[DFT (r2SCAN)] C49-titanium disilicide, -2% isotropic strain within the (100) plane (remark: without LO-TO splitting): highest zone-center phonon = 489 cm⁻¹
[DFT-PBEsol] orthorhombic BaAgAl2Si in Imm2, no. 44 (remark: without LO-TO splitting): highest zone-center phonon = 330 cm⁻¹
[hybrid DFT (HSE06)] C40 TaSi2 in P6422 (remark: without LO-TO splitting): highest zone-center phonon = 417 cm⁻¹
[DFT-PBEsol] trigonal MgLaNi2P2 in P-3m1, no. 164, -1.5% isotropic strain within the (11-20) plane (remark: without LO-TO splitting): highest zone-center phonon = 349 cm⁻¹
[r2SCAN+D3(BJ)] orthorhombic PH2F3 in Cmcm, no. 63, pressurized to 2 GPa (remark: doubtful: it relaxed to a cell whose proportions differ from the given one's by over 8%; without LO-TO splitting): highest zone-center phonon = 2691 cm⁻¹
[MACE-MPA-0 (machine-learned potential)] tetragonal Hf5Cu in P4/mmm, no. 123 (remark: without LO-TO splitting): highest zone-center phonon = 126 cm⁻¹
[DFT-PBEsol] hexagonal niobium monosulfide in P-6m2, no. 187, +2% isotropic strain within the (10-10) plane (remark: without LO-TO splitting): highest zone-center phonon = 352 cm⁻¹
[SevenNet-0 (machine-learned potential)] rhombohedral In2Ga3As2Sb3 in R3m, no. 160 (remark: without LO-TO splitting): highest zone-center phonon = 197 cm⁻¹